Simulation summary

- β-Si3N4(0001) with 6.0 surface OH and 6.0 surface NH species per square nanometre, reaction O-H* + HfCl4 → O-HfCl3* + HCl (first ligand exchange), surface cell area 1.50 nm²: ωB97M-V//r²SCAN+rVV10 (remark: not checked against measurements) adsorption energy before reaction (negative if bound) -1.12 eV, energy change on going from the separated reactants to the separated products 0.06 eV, reaction energy from separated reactants to separated products, best site found -0.20 eV, ΔE_rxn from the separated reactants to the adsorbed products, prior to desorption -0.33 eV, desorption energy E_des (gaseous product) 0.39 eV
- otherwise Cl-saturated Si(001)(2×1), reaction SiH3CH3(g) → SiH2CH3* + H* (dissociative adsorption) at the two atoms of one dimer (bare Si and bare Si), surface cell area 2.36 nm²: RPBE//r²SCAN+rVV10 (remark: not checked against measurements) adsorption energy before reaction (negative if bound) -0.13 eV, energy of the product relative to the separated reactants -1.67 eV
- amorphous SiO2 with a free OH density of 1.4 nm⁻², etch step (*O)SiF3 + HF(g) → *OH + SiF4(g) (HF breaking the last Si-O back bond; once the site has reacted with 2 HF), reacting Si initially has nearest neighbors F at 1.56, 1.57 and 1.58 Å and O at 1.59 Å and loses its bond to the one at 1.59 Å, 1.45 nm² cell: HSE06-D3(BJ)//r²SCAN+rVV10 (remark: not checked against measurements; one patch of a glass that a learned potential made; one site of one small amorphous model; the surface is metastable, as it has a lower form) reactant adsorption energy (negative if bound) -0.43 eV, ΣE(isolated products) − ΣE(isolated reactants) 0.10 eV, ΔE_rxn (separated reactants → separated products, best site found) -0.03 eV, ΔE (separated reactants → adsorbed products) -0.15 eV, desorption energy E_des of the volatile product 0.25 eV
- Si0.5Ge0.5(100)-(2×1), with one H on each dimer atom, reaction Si-H* + HfCl4 → Si-HfCl3* + HCl (ligand exchange on a hydrogen-ended surface), 1.22 nm² cell: RPBE//r²SCAN+rVV10 (remark: not checked against measurements; one random arrangement of the alloy) adsorption energy before reaction (negative if bound) 0.40 eV, energy change on going from the separated reactants to the separated products 1.77 eV, ΔE_rxn from the separated reactants to the adsorbed products, prior to desorption 1.96 eV, desorption energy E_des (gaseous product) -0.19 eV
- bare Ru(0001), reaction O2 → O* + O* (dissociative adsorption), 1.01 nm² cell: r²SCAN+rVV10 (remark: not checked against measurements) adsorption energy before reaction (negative if bound) -2.28 eV, energy of the product relative to the separated reactants -5.27 eV, reaction energy relative to the separated reactants, product at the best site found -6.04 eV
- hydroxylated monoclinic HfO2 (-111) surface with 2.3 terminal OH/nm² and 2.3 bridging OH/nm², etch step HCl(g) → Cl (on 1 Hf) + H (on 1 O) (HCl splitting its H-Cl bond, starting over Hf and O), surface unit cell of 1.31 nm²: RPBE//r²SCAN+rVV10 (remark: not checked against measurements) adsorption energy before reaction (negative if bound) 0.01 eV, E(product) − E(separated reactants) -0.93 eV